Computed values

MgHg2Se2Te (Imm2) by r2SCAN => volume 30.5 Å³/atom
Ti3Fe (Immm) by PBEsol (remark: without LO-TO splitting) => top optical phonon 297 cm-1
ferroelectric orthorhombic hafnia, -1% biaxial strain in the (100) plane by r2SCAN => longest distance from Hf to its first shell of neighbours 2.233 Å, strain normal to the (100) plane 0.669 %
Li3SbS4 (lithium thioantimonate) (No. 215), +1% biaxial strain in the (001) plane by SCAN+rVV10 => theoretical band gap 1.39 eV